calcium disilicide in R-3m, vacant calcium site by RPBE (remark: the same calculation in r2SCAN missed its lab check on diffusion in compounds) => Em in the basal plane 1.11 eV, activation energy for diffusion in the basal plane (formation + migration), stoichiometric crystal at 300 °C 1.92 eV
InGaZnO4 in P2/m, W on In's site next to Zn on Ga's site, with its cations ordered, in its lowest form at each charge by DD-r2SCAN (remark: the supercell may bias an open shell's anisotropy; not checked against measurements) => minimum principal component of the elastic dipole tensor, charge state +1, Fermi level at the valence band maximum (positive for expansion) -1.0 eV, intermediate principal value of the force dipole tensor (elastic dipole, positive for dilation of the crystal) in the +1 charge state, EF at the valence band top 3.2 eV, highest elastic dipole principal value for the defect with charge +1, Fermi level at the top of the valence band (expansion positive) 7.2 eV
Ca and Zr co-doped wurtzite AlN (8.33% and 8.33% of cation sites, respectively), (0001) film, equibiaxial strain -2%, one SQS realization, cell contents Al40Ca4Zr4N48 by DFT (LDA) (remark: the same calculation in r2SCAN+rVV10 missed its lab check) => square of the thickness-mode electromechanical coupling factor kt 5.9 %
the gas-phase ion-pair formation e⁻ + AlF2I → AlF2⁺ + I⁻ + e⁻ by PBE0-D3(BJ)//ωB97X-D3(BJ) (remark: not checked against measurements) => Eth (thermochemical, 0 K) 9.24 eV
reaction ReO3(g) + e⁻ → ReO2⁻(g) + O(g) by CCSD(T)//ωB97X-D3(BJ) (remark: not checked against measurements; some of this molecule's thresholds have a large triples correction) => Eth (thermochemical, 0 K) 4.05 eV
ordered Hf0.5Zr0.5O2 in Pc, vacant oxygen site, polar orthorhombic phase, Hf and Zr in alternate (001) planes, charge -2, on the O site with 2 Hf at 2.13 to 2.25 Å and 2 Zr at 2.13 to 2.26 Å, atom: Zr with 6 O at 2.09 to 2.51 Å, 2.0 Å from the defect by DFT-r2SCAN (remark: the vacancy's electrons may be shared out unevenly) => Zr Bader charge q (ground state) 2.03 e, change in Zr Bader charge relative to the perfect crystal -0.64 e
the reaction CCHCHCHCCHO* → CCCHCHCCHO* + H* on Mo(111) by rev-vdW-DF2 (remark: this method missed its lab check) => activation energy (Ea) relative to the adsorbed reactant state 0.26 eV
NaCl-type Al0.67Sc0.33N with magnesium substituting for 12.5% of the cations and charge-balancing vacancies at 4.17% of the nitrogen positions, zero external stress, random alloy modelled by one Al26Sc16Mg6N46 SQS by r2SCAN+rVV10 => effective coordination number of N 5.5, average length of bonds to N 2.094 Å
Cl at the Σ13 (431)[-111] STGB in fcc Cu, one solute per 0.98 nm² of boundary area by DFT-r2SCAN (remark: only its sign was checked against measurements) => Rice-Wang embrittlement energy per solute atom, signed negative for embrittlers and positive for cohesion enhancers, solute not redistributed after cleavage -2.84 eV, change in the Griffith work of interfacial separation due to the solute (solute left at the site where cleavage finds it) -0.47 J/m²
vanadium adatom on the silicon-terminated (10-11) face of C40-phase VSi2, lowest-energy surface reconstruction found within the (1×1) cell by RPBE (remark: not checked against measurements; its lowest form is V on Si's site plus Si adatom; uses lower magnetic states in which it wasn't relaxed; this form of the face wouldn't be stable in equilibrium) => effective formation energy with chemical potentials set by the stoichiometric bulk crystal at 300 °C 1.05 eV
gas-phase reaction ZrCp2H2 → ZrCp2H + H by PBE0-D3(BJ) (remark: not checked against measurements) => ΔH_diss(298 K) of the bond 276.4 kJ/mol, ΔS_rxn at 298 K and 1 bar 129 J/(mol K)
MgRh6P4 in P-6m2, r²SCAN geometry by r2SCAN + Boltzmann transport with a constant mean free path (remark: this method missed its lab check; the mean Hall coefficient's sign depends on the scattering that is assumed; the bands' parts of the mean Hall coefficient nearly cancel, so unequal scattering could change even its sign) => ordinary RH at 295 K (H ∥ a, low-field limit, negative if electron-like) -3.40 ×10⁻¹⁰ m³/C, 295 K low-field ordinary Hall coefficient (B along c, electrons negative, holes positive) 7.70 ×10⁻¹⁰ m³/C, low-field ordinary Hall constant at 295 K, averaged over field directions (positive if hole-like) 0.300 ×10⁻¹⁰ m³/C
alpha-quartz silicon dioxide in P3_221, copper at an interstitial site paired with a boron-for-silicon substitution, charge -1, spin 1/2, about C2 symmetry, nucleus: Cu with 2 O at 2.07 Å and 1 Si at 2.34 Å, part of the defect and with the most spin by PBEsol on HSE06 geometries (remark: this charge is never the stable one) => spin density integrated over the atom's Voronoi cell 0.333 electrons
beta-trisilicon tetranitride in P6_3/m, platinum-for-silicon substitution, charge +1, spin 1/2, about Cs symmetry, nucleus: Si with 4 N at 1.72 to 1.75 Å, 2.98 Å from the atom with the most spin, mean of 2 alike by PBEsol on HSE06 geometries => spin density integrated over the atom's Voronoi cell 0.004 electrons
gaseous HfCp(NEtMe)3 by PBE0-D3(BJ) => μ 0.20 D, HOMO energy level -5.57 eV, computed E_gap (HOMO-LUMO) 5.32 eV, zero-point correction 1087.3 kJ/mol, S° at T = 298 K 681 J/(mol K), harmonic vibrational frequency of the most intense IR band 2970 cm-1
C in Fd-3m, Ti on C's site, in its lowest form at each charge by DD-r2SCAN => trap level Et − Ev (0/-) 4.30 eV, pressure coefficient of the (0/-1) transition level relative to the valence band maximum 8 meV/GPa, d[EC − ε(0/-1)]/dP -3 meV/GPa